Calculated properties

[HSE06] V_O centre in the near-interface region of the SiO₂/4H-SiC(11-20) system, at a depth of 0.6 Å in amorphous SiO₂ from interface 2, with 1 C and 1 Si nearest neighbors (remark: one site in one model; one charge is only metastable; this method missed its lab check): defect level (+2/+1) above EV of 4H-SiC = -0.31 eV, E_CBM − ε(+2/+1) in 4H-SiC = 3.45 eV, +2/+1 CTL referenced to the VBM of amorphous SiO2 = 1.81 eV, energy from the +2/+1 transition level up to the amorphous SiO2 CBM = 5.66 eV
[r²SCAN] an O vacancy near the interface of Al2O3 on 4H-SiC(0001), 5.4 Å into the amorphous Al2O3 from interface 1, the Si face, (0001), of 4H-SiC against Al2O3, at a site bonded to 3 Al (remark: one site in one model; a metastable level in HSE06; includes a wider rearrangement of the stack; a lower structure may be missing; the same calculation in HSE06 missed its lab check): defect level (+2/+1) above EV of 4H-SiC = 0.07 eV